| Compound | Space group | Theory | Remark | C44 [GPa] | Poisson's ratio from the Hill-averaged bulk and shear moduli | Aggregate compressional wave velocity V_P [km s⁻¹] | Polycrystalline transverse sound velocity [km s⁻¹] | Debye temperature from elastic constants [K] |
|---|---|---|---|---|---|---|---|---|
| cesium hexafluorouranate(V) (CsUF₆) | R3̄, rhombohedral | DFT (r2SCAN) | doubtful | 2.74 | 0.308 | 2.208 | 1.164 | 145.4 |